Relaxed structures from a DFT study of an ordered monolayer of the carboxylic acid C11H5F17O2 (R-COOH → RCOO* + ½ H2, R = 1H,1H,2H,2H-perfluorodecyl) on bare Rh(111)

They can include metastable forms, forms that only their symmetry keeps from distorting, and reference structures, such as a clean host or a free molecule. Many lattices were held, and may come from another functional. Learned potentials proposed many of the starting structures, and made any amorphous part.

A slab (22 C, 34 F, 8 H, 4 O and 40 Rh atoms), relaxed in rev-vdW-DF2 with the first 20 atoms held:
108
Lattice="0 -9.2788 0 6.6964 -2.3197 0 0 0 42" pbc="T T F"
Rh 4.018 -10.052 1
Rh 0 -7.732 1
Rh 2.679 -7.732 1
Rh 5.357 -7.732 1
Rh 1.339 -5.413 1
Rh 4.018 -5.413 1
Rh 0 -3.093 1
Rh 2.679 -3.093 1
Rh 5.357 -3.093 1
Rh 1.339 -0.773 1
Rh 5.357 -10.825 3.187
Rh 1.339 -8.505 3.187
Rh 4.018 -8.505 3.187
Rh 0 -6.186 3.187
Rh 2.679 -6.186 3.187
Rh 5.357 -6.186 3.187
Rh 1.339 -3.866 3.187
Rh 4.018 -3.866 3.187
Rh 0 -1.546 3.187
Rh 2.679 -1.546 3.187
Rh 1.34 -6.953 5.343
Rh 0.002 -0.005 5.337
Rh 2.685 -9.285 5.356
Rh 5.343 -9.282 5.365
Rh 4.016 -6.949 5.352
Rh 0.002 -4.631 5.354
Rh 2.687 -4.629 5.401
Rh 5.355 -4.638 5.369
Rh 1.338 -2.332 5.387
Rh 4.015 -2.321 5.369
Rh 5.356 -7.761 7.483
Rh 0.008 -7.725 7.518
Rh 2.663 -7.731 7.509
Rh 1.336 -5.432 7.511
Rh 5.384 -3.068 7.499
Rh 1.322 -0.742 7.498
Rh 4.019 -10.042 7.604
Rh 4.016 -5.419 7.583
Rh 6.688 -5.41 7.571
Rh 2.682 -3.081 7.6
O 4.224 -5.697 9.638
O 6.501 -5.594 9.622
O 3.83 -10.13 9.686
O 2.752 -2.857 9.675
C 5.374 -5.832 10.178
C 3.229 -1.825 10.258
H 6.122 -8.357 11.091
H 0.73 -4.876 11.471
C 5.424 -6.334 11.595
C 6.407 -7.511 11.741
C 3.068 -1.754 11.765
H 4.41 -6.617 11.909
H 1.995 -1.871 11.998
H 3.403 -10.046 12.115
H 3.543 -3.857 12.064
H 5.765 -5.507 12.236
H 4.947 -2.761 12.191
C 3.878 -2.875 12.433
F 0.327 -7.935 13.04
F 1.933 -6.41 13.038
C 6.372 -7.969 13.183
F 5.12 -8.476 13.472
C 0.72 -6.739 13.59
C 3.736 -2.857 13.948
F 6.572 -6.882 14.012
F 5.872 -3.862 14.113
F 4.08 -5.175 14.207
F 2.418 -3.05 14.311
F 4.121 -1.637 14.459
C 4.598 -3.976 14.62
F 2.986 -8.002 15.067
C 0.894 -6.883 15.148
F 1.165 -9.259 15.217
C 1.752 -8.102 15.64
F 1.499 -5.747 15.6
F 6.346 -9.297 15.699
C 4.693 -3.984 16.186
F 0.116 -2.755 16.236
F 4.994 -6.348 16.369
F 5.251 -2.804 16.585
F 3.431 -4.07 16.693
C 5.558 -5.17 16.764
F 4.07 -9.176 17.211
C 1.907 -8.168 17.209
F 2.307 -1.246 17.292
C 2.819 -9.336 17.729
F 0.665 -8.321 17.749
F 2.438 -6.992 17.652
C 5.682 -5.199 18.332
F 1.165 -3.869 18.361
F 6.115 -7.553 18.454
F 6.193 -4.007 18.757
C 6.61 -6.351 18.877
F 4.435 -5.359 18.858
C 2.946 -9.407 19.292
F 5.13 -10.417 19.376
F 3.4 -2.491 19.453
C 3.867 -10.557 19.825
F 1.713 -9.59 19.842
F 3.467 -8.233 19.756
C 0.044 -4.08 20.439
F 2.191 -5.178 20.499
F 0.408 -6.452 20.674
F 0.6 -2.913 20.878
F 5.505 -6.54 20.999
C 0.935 -5.248 20.987
F 3.878 -10.497 21.176
F 0.988 -5.138 22.334

A slab (22 C, 34 F, 8 H, 4 O and 40 Rh atoms), relaxed in rev-vdW-DF2 with the first 20 atoms held:
108
Lattice="-9.3749 6.9591 0 -2.6785 -4.6394 0 0 0 42" pbc="T T F"
Rh -2.678 -3.093 1
Rh -6.696 -0.773 1
Rh -4.018 -0.773 1
Rh -1.339 -0.773 1
Rh -10.714 1.546 1
Rh -8.036 1.546 1
Rh -5.357 1.546 1
Rh -2.678 1.546 1
Rh -9.375 3.866 1
Rh -6.696 3.866 1
Rh -5.357 -1.546 3.187
Rh -2.679 -1.546 3.187
Rh -9.375 0.773 3.187
Rh -6.696 0.773 3.187
Rh -4.018 0.773 3.187
Rh -1.339 0.773 3.187
Rh -10.714 3.093 3.187
Rh -8.036 3.093 3.187
Rh -5.357 3.093 3.187
Rh -9.375 5.413 3.187
Rh -2.675 0.001 5.346
Rh -4.007 -2.323 5.371
Rh -8.047 -0.002 5.36
Rh -5.36 0.008 5.367
Rh -12.051 2.322 5.361
Rh -9.375 2.323 5.364
Rh -6.7 2.317 5.373
Rh -4.02 2.317 5.356
Rh -10.71 4.638 5.371
Rh -8.037 4.629 5.401
Rh -6.668 -0.766 7.495
Rh -4.016 -0.766 7.512
Rh -1.349 -0.752 7.506
Rh -10.718 1.53 7.502
Rh -8.044 1.526 7.511
Rh -2.671 1.545 7.513
Rh -2.686 -3.089 7.593
Rh -5.35 1.536 7.584
Rh -9.386 3.861 7.591
Rh -6.692 3.859 7.596
O -2.51 -3.144 9.666
O -5.301 1.777 9.654
O -9.608 3.836 9.662
O -6.373 3.788 9.668
C -5.662 2.872 10.208
C -10.746 3.819 10.243
H -7.101 -0.636 11.456
H -3.697 1.528 11.551
C -5.132 3.163 11.595
H -8.667 3.202 11.843
C -10.747 3.823 11.756
H -2.361 -3.452 12.114
H -1.229 -2.086 12.076
H -9.825 1.879 12.127
C -4.424 1.972 12.246
H -5.947 3.551 12.223
C -9.624 2.946 12.322
H -5.142 1.186 12.527
F -5.338 -1.348 13.133
F -2.267 0.518 13.431
C -3.683 2.421 13.488
F -7.315 2.191 13.714
C -9.492 3.151 13.815
F -9.111 4.457 14.082
C -3.049 1.249 14.299
F -4.529 3.114 14.327
F -10.706 2.943 14.435
F -8.973 0.941 14.476
C -8.455 2.203 14.49
F -4.075 0.457 14.727
F -3.679 -2.456 15.07
C -4.85 -2.987 15.537
F -1.244 -0.527 15.744
F -7.148 3.625 15.856
F -6.583 0.728 15.987
C -8.048 2.607 15.95
F -5.512 -2.036 16.253
C -1.826 0.453 16.496
F -9.152 3.055 16.608
C -7.401 1.46 16.798
F -2.982 -0.03 17.044
F -2.333 -3.448 17.172
F -8.398 0.661 17.272
F -5.368 2.453 17.545
C -3.544 -3.81 17.683
C -6.558 1.984 18.018
F -9.715 5.476 18.044
F -4.077 -2.745 18.351
F -5.873 -0.258 18.443
F -7.237 3.007 18.616
C -0.638 -0.333 18.718
C -6.273 0.876 19.093
F -10.336 2.139 19.083
F -1.79 -0.525 19.425
F -3.972 1.388 19.504
C -11.528 2.263 19.732
F -7.43 0.617 19.771
C -5.171 1.255 20.138
F -2.266 -3.425 20.22
F -8.818 4.642 20.549
F -5.501 2.449 20.716
F -4.666 -1.007 20.775
C -8.813 5.931 20.958
C -4.964 0.21 21.285
F -10.354 1.523 21.652
F -0.49 -0.822 21.778
F -6.063 0.104 22.06
F -3.93 0.623 22.054

A slab (22 C, 34 F, 8 H, 4 O and 40 Rh atoms), relaxed in rev-vdW-DF2 with the first 20 atoms held:
108
Lattice="0 -9.2788 0 6.6964 -2.3197 0 0 0 42" pbc="T T F"
Rh 4.018 -10.052 1
Rh 0 -7.732 1
Rh 2.679 -7.732 1
Rh 5.357 -7.732 1
Rh 1.339 -5.413 1
Rh 4.018 -5.413 1
Rh 0 -3.093 1
Rh 2.679 -3.093 1
Rh 5.357 -3.093 1
Rh 1.339 -0.773 1
Rh 5.357 -10.825 3.187
Rh 1.339 -8.505 3.187
Rh 4.018 -8.505 3.187
Rh 0 -6.186 3.187
Rh 2.679 -6.186 3.187
Rh 5.357 -6.186 3.187
Rh 1.339 -3.866 3.187
Rh 4.018 -3.866 3.187
Rh 0 -1.546 3.187
Rh 2.679 -1.546 3.187
Rh 0.003 -9.272 5.338
Rh 2.676 -9.274 5.362
Rh 5.354 -9.279 5.356
Rh 4.008 -6.962 5.364
Rh 6.691 -6.963 5.359
Rh 1.351 -6.948 5.408
Rh 2.671 -4.645 5.367
Rh 5.361 -4.646 5.365
Rh 1.333 -2.322 5.354
Rh 4.013 -2.309 5.361
Rh 6.695 -10.058 7.512
Rh 5.357 -7.727 7.486
Rh 4.024 -5.396 7.515
Rh 2.697 -3.081 7.5
Rh 5.361 -3.085 7.506
Rh 1.324 -0.77 7.494
Rh 4.029 -10.057 7.576
Rh 2.684 -7.733 7.613
Rh 1.34 -5.399 7.624
Rh 0.003 -3.075 7.564
O 3.928 -9.971 9.641
O 0.042 -3.185 9.622
O 2.765 -8.011 9.691
O 1.093 -5.204 9.716
C 3.277 -9.045 10.238
C 0.475 -4.218 10.24
H 5.036 -5.453 11.539
C 3.102 -9.237 11.728
C 0.199 -4.264 11.729
H 1.145 -8.28 11.753
H 2.812 -1.01 11.885
H 6.487 -7.582 11.958
H 6.415 -4.484 12.097
H 4.089 -9.121 12.211
C 5.936 -5.471 12.176
C 2.082 -8.278 12.336
H 2.465 -7.248 12.334
H 1.16 -4.199 12.266
F 3.306 -4.777 13.521
C 5.5 -5.69 13.607
F 4.859 -6.917 13.709
C 1.751 -8.682 13.756
F 4.987 -3.37 13.823
F 1.176 -0.666 13.77
F 6.219 -10.178 13.87
F 1.175 -6.42 14.167
C 4.514 -4.608 14.159
C 0.759 -7.694 14.447
F 6.594 -5.731 14.444
F 2.891 -8.761 14.527
F 3.01 -2.634 15.632
C 4.307 -4.653 15.716
F 1.949 -4.564 15.898
C 0.65 -7.84 16.002
F 6.037 -8.156 16.079
F 4.159 -5.956 16.094
C 3.058 -3.857 16.244
F 4.997 -10.108 16.279
F 0.537 -9.163 16.31
F 5.436 -4.154 16.291
F 1.806 -7.365 16.544
C 6.115 -9.407 16.622
C 3.046 -3.64 17.801
F 0.659 -3.323 17.753
F 1.947 -1.543 18.01
C 6.165 -9.251 18.181
F 3.798 -8.808 18.185
F 4.149 -2.928 18.162
C 1.795 -2.859 18.342
F 3.094 -4.869 18.4
F 5.174 -7.109 18.529
F 0.614 -6.28 18.525
F 6.186 -10.499 18.738
C 4.963 -8.434 18.784
F 6.211 -4.124 19.816
C 1.612 -2.966 19.898
F 1.061 -4.176 20.196
C 4.793 -8.619 20.33
F 2.749 -7.35 20.312
F 2.824 -2.878 20.518
C 0.678 -1.866 20.504
F 1.268 -0.652 20.477
F 4.218 -9.831 20.562
F 6.014 -8.59 20.94
C 3.899 -7.523 21.004
F 4.551 -6.342 21.073
F 0.41 -2.183 21.789
F 3.595 -7.921 22.259

A slab (11 C, 17 F, 4 H, 2 O and 24 Rh atoms), relaxed in rev-vdW-DF2 with the first 12 atoms held:
58
Lattice="-6.6964 2.3197 0 -2.6785 -4.6394 0 0 0 42" pbc="T T F"
Rh -5.357 -3.093 1
Rh -2.679 -3.093 1
Rh -6.696 -0.773 1
Rh -4.018 -0.773 1
Rh -1.339 -0.773 1
Rh -5.357 1.546 1
Rh -4.018 -3.866 3.187
Rh -8.036 -1.547 3.187
Rh -5.357 -1.547 3.187
Rh -2.679 -1.547 3.187
Rh -6.696 0.773 3.187
Rh -4.018 0.773 3.187
Rh -5.357 -0.002 5.347
Rh -2.676 -4.635 5.366
Rh -6.683 -2.329 5.375
Rh -4.013 -2.322 5.369
Rh -1.348 -2.323 5.369
Rh -2.678 0.004 5.361
Rh -6.698 -0.77 7.513
Rh -4.025 -0.758 7.501
Rh -1.333 -0.801 7.502
Rh -5.358 1.529 7.513
Rh -5.358 -3.095 7.577
Rh -2.673 -3.1 7.592
O -5.156 -3.136 9.642
O -2.875 -3.107 9.672
C -4.022 -3.137 10.231
F -4.577 -0.518 11.165
C -4.051 -3.253 11.739
H -6.12 -2.61 11.844
H -1.541 0.318 11.953
H -3.064 -2.992 12.145
F -7.187 -0.371 12.31
C -5.182 -2.458 12.399
C -4.884 -0.978 12.431
F -5.701 1.253 12.6
C -6.02 -0.034 12.948
F -3.764 -0.711 13.216
H -5.334 -2.804 13.431
F -1.074 -0.534 14.166
C -6.268 -0.042 14.498
F -1.939 -2.535 14.623
C -7.62 0.65 14.912
F -6.304 -1.333 14.953
F -5.226 0.599 15.102
F -2.55 0.534 16.093
C -1.02 -1.261 16.424
F -3.406 -1.474 16.535
F -6.735 1.969 16.692
C -2.392 -0.608 16.829
F -7.515 -0.062 17.178
F -6.602 -2.93 18.089
C -2.511 -0.226 18.345
F -4.915 -0.225 18.431
F -4.152 -4.051 18.698
C -3.831 0.524 18.729
F -2.457 -1.366 19.092
F -3.817 0.754 20.06

A slab (11 C, 17 F, 4 H, 2 O and 24 Rh atoms), relaxed in rev-vdW-DF2 with the first 12 atoms held:
58
Lattice="-6.6964 2.3197 0 -2.6785 -4.6394 0 0 0 42" pbc="T T F"
Rh -5.357 -3.093 1
Rh -2.679 -3.093 1
Rh -6.696 -0.773 1
Rh -4.018 -0.773 1
Rh -1.339 -0.773 1
Rh -5.357 1.546 1
Rh -4.018 -3.866 3.187
Rh -8.036 -1.547 3.187
Rh -5.357 -1.547 3.187
Rh -2.679 -1.547 3.187
Rh -6.696 0.773 3.187
Rh -4.018 0.773 3.187
Rh -2.677 -4.638 5.346
Rh -8.033 0.003 5.342
Rh -6.688 -2.327 5.361
Rh -4.02 -2.318 5.374
Rh -5.344 -0.007 5.366
Rh -2.687 0.008 5.399
Rh -2.656 -3.114 7.508
Rh -6.727 -0.759 7.5
Rh -1.323 -0.786 7.514
Rh -5.379 1.551 7.513
Rh -5.36 -3.089 7.577
Rh -4.017 -0.779 7.586
O -5.384 -2.844 9.631
O -4.094 -0.965 9.654
C -4.796 -1.87 10.215
F -5.706 1.048 10.939
H -7.07 -1.123 11.424
C -4.995 -1.793 11.712
H -5.16 -2.817 12.064
C -6.229 -0.959 12.118
H -4.088 -1.395 12.185
F -1.587 -1.28 12.185
C -5.958 0.528 12.19
F -2.841 -4.237 12.447
C -7.105 1.415 12.781
F -4.831 0.793 12.966
H -6.561 -1.291 13.111
F -2.25 0.754 14.162
C -0.576 -0.945 14.344
F -2.906 -1.348 14.521
C -1.968 -0.404 14.835
F -7.154 0.086 14.796
F -6.268 2.115 14.894
F -4.48 -0.187 16.245
F -6.193 -2.832 16.347
C -2.073 -0.093 16.367
F -3.786 -3.829 16.704
C -3.455 0.519 16.805
F -1.866 -1.256 17.053
F -5.97 1.165 18.21
C -3.666 0.522 18.36
F -7.194 -1.88 18.646
F -3.97 -0.746 18.76
C -4.817 1.46 18.853
F -5.197 -3.719 18.982
F -4.995 1.266 20.178

A slab (11 C, 17 F, 4 H, 2 O and 24 Rh atoms), relaxed in rev-vdW-DF2 with the first 12 atoms held:
58
Lattice="-6.6964 2.3197 0 -2.6785 -4.6394 0 0 0 42" pbc="T T F"
Rh -5.357 -3.093 1
Rh -2.679 -3.093 1
Rh -6.696 -0.773 1
Rh -4.018 -0.773 1
Rh -1.339 -0.773 1
Rh -5.357 1.546 1
Rh -4.018 -3.866 3.187
Rh -8.036 -1.547 3.187
Rh -5.357 -1.547 3.187
Rh -2.679 -1.547 3.187
Rh -6.696 0.773 3.187
Rh -4.018 0.773 3.187
Rh -9.373 -2.319 5.341
Rh -8.034 0 5.346
Rh -6.686 -2.326 5.363
Rh -4.03 -2.315 5.399
Rh -5.346 -0.009 5.364
Rh -2.681 0.001 5.375
Rh -2.661 -3.11 7.513
Rh -6.716 -0.767 7.513
Rh -1.315 -0.791 7.506
Rh -5.387 1.56 7.499
Rh -5.361 -3.097 7.591
Rh -4.015 -0.774 7.575
O -3.949 -0.593 9.635
O -5.554 -3.222 9.662
C -3.492 0.447 10.217
C -3.796 0.565 11.695
H -4.869 0.82 11.755
H -3.831 -1.61 11.876
F -1.26 -0.896 11.853
H -5.918 -3.228 12.12
C -3.562 -0.73 12.485
C -2.122 -0.853 12.933
F -8.436 -0.889 13.011
H -4.186 -0.733 13.388
F -1.768 0.262 13.677
C -1.846 -2.111 13.825
F -6.216 0.738 13.978
F -6.288 -1.845 14.428
F -2.921 -2.288 14.653
C -7.273 0.3 14.737
C -6.852 -1.067 15.403
F -0.821 -1.106 15.714
F -7.962 -1.699 15.882
F -4.719 -0.283 16.102
F -5.079 -3.193 16.305
C -5.832 -0.919 16.588
C -5.391 -2.273 17.26
F -3.034 -1.947 17.439
F -6.395 -0.152 17.562
F -6.446 -2.742 17.992
C -4.147 -2.122 18.206
F -1.137 0.147 18.415
F -4.308 -1.027 19.006
C -3.877 -3.35 19.136
F -2.688 -3.164 19.754
F -4.837 -3.472 20.075

A slab (11 C, 17 F, 4 H, 2 O and 28 Rh atoms), relaxed in rev-vdW-DF2 with the first 14 atoms held:
62
Lattice="-1.3393 6.9591 0 -5.3571 -4.6394 0 0 0 42" pbc="T T F"
Rh -5.357 -3.093 1
Rh -4.018 -0.773 1
Rh -1.339 -0.773 1
Rh -5.357 1.546 1
Rh -2.679 1.546 1
Rh -4.018 3.866 1
Rh -1.339 3.866 1
Rh -5.357 -1.546 3.187
Rh -2.679 -1.546 3.187
Rh -4.018 0.773 3.187
Rh -1.339 0.773 3.187
Rh -5.357 3.093 3.187
Rh -2.679 3.093 3.187
Rh -1.339 5.413 3.187
Rh -2.683 -0.007 5.341
Rh -4.019 2.317 5.343
Rh -5.357 -4.626 5.374
Rh -4.024 -2.327 5.365
Rh -5.368 -0.003 5.364
Rh -1.338 2.32 5.366
Rh -2.668 4.632 5.371
Rh -3.993 -0.763 7.509
Rh -1.346 -0.774 7.516
Rh -2.702 1.532 7.503
Rh -5.348 1.552 7.516
Rh -4.016 3.864 7.518
Rh -5.354 -3.093 7.601
Rh -1.34 3.871 7.59
O -5.508 -2.933 9.675
O -1.271 3.694 9.657
C -0.759 2.677 10.237
F -3.334 -1.459 11.491
C -0.965 2.598 11.734
H -1.846 1.946 11.882
H -4.782 -3.555 12.035
H -1.24 3.594 12.104
C -5.155 -2.64 12.52
C -3.993 -1.676 12.684
F -2.309 5.799 12.948
F -4.439 -0.44 13.12
F -3.818 3.556 13.276
H -5.506 -2.905 13.528
C -2.962 -2.203 13.734
C -1.734 -1.291 14.076
F -2.185 -0.054 14.441
F -5.574 1.673 14.561
F -1.637 3.916 14.824
F -3.656 -2.427 14.896
C -2.161 5.11 15.238
C -6.338 1.417 15.661
F -0.176 0.27 16.117
F -3.427 1.977 16.119
F -2.927 4.899 16.345
F -4.883 -0.351 16.36
C -5.412 0.831 16.792
C -4.225 1.766 17.206
F -4.72 2.96 17.641
F -6.172 0.596 17.903
F -2.751 0.029 17.994
C -3.306 1.209 18.346
F -2.315 2.105 18.559
F -3.997 1.046 19.493

A slab (11 C, 17 F, 4 H, 2 O and 28 Rh atoms), relaxed in rev-vdW-DF2 with the first 14 atoms held:
62
Lattice="-1.3393 6.9591 0 -5.3571 -4.6394 0 0 0 42" pbc="T T F"
Rh -5.357 -3.093 1
Rh -4.018 -0.773 1
Rh -1.339 -0.773 1
Rh -5.357 1.546 1
Rh -2.679 1.546 1
Rh -4.018 3.866 1
Rh -1.339 3.866 1
Rh -5.357 -1.546 3.187
Rh -2.679 -1.546 3.187
Rh -4.018 0.773 3.187
Rh -1.339 0.773 3.187
Rh -5.357 3.093 3.187
Rh -2.679 3.093 3.187
Rh -1.339 5.413 3.187
Rh -1.34 2.315 5.341
Rh -2.677 4.637 5.347
Rh -4.016 -2.306 5.374
Rh -5.354 0.002 5.37
Rh -2.683 -0.006 5.361
Rh -6.685 2.315 5.371
Rh -4.027 2.319 5.361
Rh -5.362 -3.096 7.517
Rh -1.338 -0.774 7.517
Rh -2.649 1.56 7.5
Rh -4.008 3.874 7.517
Rh -1.361 3.852 7.515
Rh -4.02 -0.775 7.596
Rh -5.362 1.547 7.589
O -4.017 -0.533 9.66
O -5.123 1.461 9.652
C -4.421 0.549 10.21
H -2.014 1.415 10.741
H -1.998 -0.183 11.525
C -3.94 0.819 11.615
C -2.397 0.839 11.602
F -5.1 -2.64 11.945
H -4.348 1.784 11.942
H -4.304 0.032 12.294
C -1.876 1.498 12.86
F -2.205 2.844 12.858
F -5.352 -4.574 13.009
C -0.327 1.395 13.031
F -2.932 -2.115 13.508
F -2.467 0.936 13.972
C -5.109 -2.591 14.339
F -5.393 -1.252 14.295
C -3.561 -2.748 14.546
F -4.586 2.886 14.516
F -2.196 5.317 15.071
F -0.38 1.492 15.412
C -3.036 -2.15 15.908
F -3.386 -0.833 15.964
F -2.48 3.379 16.126
C -2.824 4.701 16.115
F -5.42 1.124 16.654
F -3.641 -2.819 16.932
F -1.254 -0.277 17.444
C -2.302 5.35 17.445
C -6.116 0.576 17.674
F -5.758 -0.72 17.808
F -2.918 4.761 18.51
F -5.798 1.231 18.813

A slab (11 C, 17 F, 4 H, 2 O and 28 Rh atoms), relaxed in rev-vdW-DF2 with the first 14 atoms held:
62
Lattice="-1.3393 6.9591 0 -5.3571 -4.6394 0 0 0 42" pbc="T T F"
Rh -5.357 -3.093 1
Rh -4.018 -0.773 1
Rh -1.339 -0.773 1
Rh -5.357 1.546 1
Rh -2.679 1.546 1
Rh -4.018 3.866 1
Rh -1.339 3.866 1
Rh -5.357 -1.546 3.187
Rh -2.679 -1.546 3.187
Rh -4.018 0.773 3.187
Rh -1.339 0.773 3.187
Rh -5.357 3.093 3.187
Rh -2.679 3.093 3.187
Rh -1.339 5.413 3.187
Rh -2.68 -0.003 5.343
Rh -2.684 4.63 5.341
Rh -4.03 -2.323 5.366
Rh -5.359 0.013 5.375
Rh 0 0 5.364
Rh -4.027 2.311 5.368
Rh -1.329 2.312 5.371
Rh -4.007 -0.767 7.519
Rh -1.364 -0.789 7.5
Rh -2.678 1.544 7.519
Rh -3.994 3.876 7.512
Rh -1.347 3.866 7.516
Rh -5.355 -3.088 7.585
Rh -5.355 1.544 7.61
O -5.327 -3.287 9.644
O -5.602 1.655 9.679
C -6.255 2.607 10.225
H -2.018 -0.03 10.844
H -2.743 5.414 11.563
C -5.341 -4.513 11.663
C -1.42 -0.449 11.672
H -5.332 -3.52 12.133
F -4.291 -0.387 12.054
H -5.988 1.783 12.198
C -2.118 -0.077 12.962
F -2.292 1.295 13.017
F -3.346 -2.095 13.114
C -3.523 -0.734 13.137
F -1.136 3.896 13.643
F -1.34 -0.432 14.044
C -4.294 -0.331 14.446
F -4.552 1.012 14.383
F -5.438 -2.416 14.664
C -5.66 -1.071 14.678
F -3.233 3.599 15.235
F -3.489 -0.582 15.516
C -1.004 3.931 16.043
F -1.172 5.283 16.104
F -2.227 1.897 16.253
C -2.402 3.251 16.261
F -5.356 3.192 16.87
F -5.541 -1.104 17.059
C -3.109 3.644 17.606
F -3.353 4.986 17.609
C -4.478 2.927 17.861
F -4.314 1.59 17.961
F -2.295 3.338 18.657
F -4.987 3.387 19.025
